Simulation summary

[r²SCAN] MgAg8 (I4/mmm): perceptual lightness L* = 98, a* = -2, CIE b* = 5, metric chroma C*_ab = 5